First-principles data

[HSE06] FeTeSe (space group Pmn21): calculated maximum bandgap in the neighbourhood of the Fermi energy = 1.382 eV, calculated energy gap between occupied and unoccupied states = 1.382 eV
[LDA] rhombohedral perovskite lanthanum aluminate, N_O center, 16.7% N-doped: calculated energy gap between occupied and unoccupied states = 0.000 eV
[LDA] In2Ga2S3Se (space group Pm), Pb substituting for In (next to 1 Ga, 2 S and 1 Se), 1 in 8: calculated maximum bandgap in the neighbourhood of the Fermi energy = 0.853 eV, calculated energy gap between occupied and unoccupied states = 0.000 eV
[PBE] Ta3MoCo2(110) (space group Fmm2), thickness t = 4.3 Å: E_vac − EF = 4.13 eV
[PBE] Be3La2AsP3 (space group P-6m2): cell volume per atom = 22.7 Å^3/atom
[PBE+D3(BJ)] ordered In0.5Ga0.5N (space group P3m1), Ga_In[0] center (site 3 of 3), 36-site supercell, all Δμ = 0 relative to the elemental phases (remark: doubtful: it includes the strain energy of another functional's geometry): energy of formation = -1.44 eV
[PBEsol] NiFe(11-20) (space group R-3m), thickness t = 6.2 Å: net spin moment = 1.70 μB per atom
[PBE] LiSbSe2(010) (space group Cm), thickness t = 11.4 Å: CBM depth below vacuum = 4.31 eV
[PBE] SrGe2 (space group P-3m1), (11-20) surface, 6.3 Å film: nearest-neighbor distance averaged over all atoms = 2.848 angstrom, extent of the slab's atomic coordinates along the surface normal = 4.616 angstrom, smallest interatomic separation = 2.532 angstrom
[r2SCAN+D3(BJ)-ATM] Sc2InAlO6 (space group R3), V_In[0] center, 40 atoms/cell: cell spin magnetic moment = 3 μB, largest atomic spin magnetic moment = 0.571 μB
[PBEsol] MoSSe (space group P-3m1), ultrathin sheet, layer count 5 (remark: doubtful): CBM depth below vacuum = 3.93 eV
[r2SCAN] body-centered cubic gold, Mn_Au center, sublattice concentration 1/32: mean density of states in a window of roughly ±0.4 eV centred on EF = 0.407 states/eV per atom